Simulation summary

Si-terminated C54 TiSi2(011) with a flat, clean surface (cut with its top layer 0.96 Å above the next (Ti) layer, primitive surface cell, with a the shortest axis and c the longest) was studied in r²SCAN (remark: not checked against measurements), where its interband reflection probability of electrons equals 0.41.